First-principles data

[r2SCAN] Mg2ZrRh2 (Cmmm): states at the Fermi level per eV per atom of its element (Zr 4d) = 0.38, states at the Fermi level per eV per atom of its element (Rh 4d) = 0.42